DFT results

tetragonal ordered In0.5Al0.5S [I-42d, no. 122]; r²SCAN; formation energy -0.89 eV/atom
tetragonal molybdenum chromium nickel nitride Mo2CrNiN [P4/mmm, no. 123]; RPA@PBEsol (remark: doubtful: it includes the strain energy of another functional's geometry); formation energy -0.05 eV/atom
tetragonal Ga2SbBi [P-4m2, no. 115]; PET-OMAD-S (machine-learned potential); formation energy -0.03 eV/atom
triclinic Cu2ZnTiS2Se2 [P1, no. 1]; GGA-PBEsol; formation energy -0.66 eV/atom
tetragonal Al7NP6 [I-4m2, no. 119]; PET-MAD-S 1.6+D3(BJ) (machine-learned potential); formation energy -0.72 eV/atom
cubic magnesium zirconium nitride MgZr3N [Pm-3m, no. 221]; GGA-PBEsol; formation energy -0.83 eV/atom
orthorhombic titanium molybdenum cobalt silicide Ti3MoCo2Si3 [Amm2, no. 38]; DFT-LDA (remark: doubtful: it includes the strain energy of another functional's geometry); formation energy -0.81 eV/atom
trigonal zirconium tin selenide ZrSn3Se8 [P-3m1, no. 164]; SCAN+rVV10; formation energy -0.60 eV/atom
trigonal ZnIn2GeO6 [P-3m1, no. 164]; SevenNet-l3i5+D3(BJ) (machine-learned potential); formation energy -1.28 eV/atom
In2STe2 [C2/m]; r2SCAN+D3(BJ); formation energy -0.50 eV/atom
monoclinic intermetallic V2Ta2Mo3 [C2/m, no. 12]; r²SCAN; formation energy -0.11 eV/atom
monoclinic Ga2Al2N3As [Cm, no. 8]; DFT-LDA (remark: doubtful: it includes the strain energy of another functional's geometry); formation energy -0.68 eV/atom
trigonal calcium zinc sulfide Ca2ZnS3 [P-3m1, no. 164]; r²SCAN; formation energy -1.82 eV/atom
Cs2Cu2HfSe4 [C2]; WC (remark: doubtful: it includes the strain energy of another functional's geometry); formation energy -0.90 eV/atom
monoclinic In2Ga2Bi2AsSb [C2, no. 5]; r²SCAN; formation energy -0.16 eV/atom
monoclinic magnesium cadmium mercury oxide Mg2CdHg3O6 [C2/m, no. 12]; MACE-MPA-0 (machine-learned potential); formation energy -1.36 eV/atom
tetragonal calcium magnesium platinum germanide Ca2MgPt4Ge3 [P-4m2, no. 115]; DFT-LDA; formation energy -0.85 eV/atom
ZrSi3C4 [Amm2]; revTPSS (remark: doubtful: it includes the strain energy of another functional's geometry); formation energy -0.09 eV/atom
monoclinic intermetallic TaNb2Ni2Al7 [Cm, no. 8]; optB86b-vdW (remark: doubtful: it includes the strain energy of another functional's geometry); formation energy -0.28 eV/atom
hexagonal intermetallic Hf3Pd2Pb3 [P-62m, no. 189]; HSE; formation energy -0.35 eV/atom
C32H34N2O2Te2 [P-1]; HSE06+D3(BJ) (remark: doubtful: it includes the strain energy of another functional's geometry); formation energy -0.09 eV/atom
trigonal aluminum molybdenum nitride AlMoN2 [P-3m1, no. 164]; GGA-PBEsol; formation energy -0.87 eV/atom
orthorhombic CuAlSTe [I212121, no. 24]; WC (remark: doubtful: it includes the strain energy of another functional's geometry); formation energy -0.51 eV/atom
rhombohedral barium zinc silicide BaZn2Si [R3m, no. 160]; r²SCAN; formation energy -0.22 eV/atom
LiZrRhSi [F-43m]; r2SCAN-L; formation energy -0.74 eV/atom
orthorhombic RuF2Cl2 [Cmmm, no. 65]; RPA@r2SCAN (remark: not the ground state; doubtful: it includes the strain energy of another functional's geometry); formation energy -1.11 eV/atom
CdB2O3F2 [P31m]; SCAN+rVV10; formation energy -2.55 eV/atom
hexagonal copper tin antimonide Cu2SnSb [P-6m2, no. 187]; PET-OMat-S (machine-learned potential); formation energy 0.00 eV/atom
orthorhombic intermetallic Cu7PtIn [Imm2, no. 44]; LAK (remark: doubtful: it includes the strain energy of another functional's geometry); formation energy -0.06 eV/atom
NaSrCoH6 [F-43m]; RPA@r2SCAN; formation energy -0.41 eV/atom
rhombohedral intermetallic TiNi4 [R-3m, no. 166]; BEEF-vdW; formation energy -0.01 eV/atom
rhombohedral intermetallic V4W [R-3m, no. 166]; RPA@r2SCAN; formation energy -0.04 eV/atom